## Fe2TlSe2 in I4/mmm, tetragonal, Co incorporated on the Fe sublattice, site fraction 1/10
WC results
remark: doubtful: the cells may differ in a second way, such as a distortion that only some of them made, so their differences needn't come from the stated change
density of electronic states g(E) within roughly 0.4 eV on either side of the Fermi level: 0.642 states/eV per atom
spin polarization ratio near the Fermi energy: -30.56 %

## Ag2PdCd in P4/mmm
LDA results
density of electronic states g(E) within roughly 0.4 eV on either side of the Fermi level: 0.272 states/eV per atom

## MoSn2 in I4/mcm, tetragonal
AM05 results
density of electronic states g(E) within roughly 0.4 eV on either side of the Fermi level: 0.506 states/eV per atom

## Sc3GaO in Pm-3m
HSE06 results
density of electronic states g(E) within roughly 0.4 eV on either side of the Fermi level: 0.526 states/eV per atom

## RuRh2Al3 in P4/mmm
HSEsol results
density of electronic states g(E) within roughly 0.4 eV on either side of the Fermi level: 0.186 states/eV per atom

## MoGeSi in Fmm2
HSEsol results
density of electronic states g(E) within roughly 0.4 eV on either side of the Fermi level: 0.078 states/eV per atom

## VSe5, sheet
r²SCAN+D3(BJ) results
remark: doubtful
density of electronic states g(E) within roughly 0.4 eV on either side of the Fermi level: 0.206 states/eV per atom

## Heusler Co2MnGa, Bi incorporated on the Co sublattice, site fraction 1/16
BLYP results
density of electronic states g(E) within roughly 0.4 eV on either side of the Fermi level: 0.624 states/eV per atom
spin polarization ratio near the Fermi energy: 33.62 %
M_tot per cell: 36.64 μ_B
highest spin moment of any atom: 2.889 μ_B